First-principles data

Co2Cu2Al(1 0 1) surface (I4/mmm), 8.2 Å thick film; PBEsol+DMFT; largest lasting moment of a d shell in the paramagnet: 1.177 μB; largest instantaneous moment of a d shell: 1.669 μB; mass enhancement of the quasiparticles: 2.403
Sc3Au2CuZn3(10-10) surface (P-62m), 18.2 Å thick film; DFT (PBEsol); density of states within about 0.2 eV of the Fermi level: 0.763 states/eV per atom
IrNi3Ge2 (Pmc21), neutral Ge vacancy (next to 4 Ir and 5 Ni), 24-atom cell; r2SCAN meta-GGA; mean outward shift of the defect site's first shell of neighbours: -0.064 Å; largest shift of a host atom: 0.197 Å
MgCd3Se4 (P3m1); mTASK; calculated widest gap near the Fermi level: 2.662 eV; calculated gap between filled and empty levels: 2.662 eV
LaScCu4 (P6/mmm); PET-OMAD-S (machine-learned potential) (remark: doubtful: it relaxed to a cell whose proportions differ from the given one's by over 8%); formation energy: -0.15 eV per atom
CuAlGe (F-43m), neutral antisite Cu on the Ge sublattice, 24 atoms per supercell; r2SCAN meta-GGA; mean outward shift of the defect site's first shell of neighbours: 0.031 Å; largest shift of a host atom: 0.106 Å
FePt3Ga (C2/c), (010) surface, 21.7 Å film; TM; density of states within about 0.2 eV of the Fermi level: 0.604 states/eV per atom; spin polarisation near the Fermi level: -37.77 %; largest spin moment on one atom: 3.167 μB
Al2SiS(1 1 0) surface (I-42d), 3.9 Å thick film; HSE06 hybrid DFT; calculated smallest direct gap: 2.155 eV
Ca3LaNi8 (R3m), neutral vacancy on the Ca sublattice (next to 1 Ca, 3 La and 12 Ni), 36 atoms per supercell; r2SCAN meta-GGA; density of states within about 0.4 eV of the Fermi level: 0.791 states/eV per atom
LaPt3B (Pm), neutral B-on-Pt antisite (12-fold site), 30-atom cell; r2SCAN meta-GGA; largest shift of a host atom: 1.386 Å
Mg2CdTeO6 (R3), neutral Cd vacancy, 40-atom cell; HSE06 hybrid DFT; calculated widest gap near the Fermi level: 2.540 eV; calculated gap between filled and empty levels: 0.191 eV; net spin moment of the cell: 2 μB; largest spin moment on one atom: 0.442 μB
Mg2MnCl6, neutral antisite Mg on the Cl sublattice (next to 2 Mg and 1 Mn) in a sheet, 27 atoms per supercell; HISS (remark: doubtful); electron affinity: 2.97 eV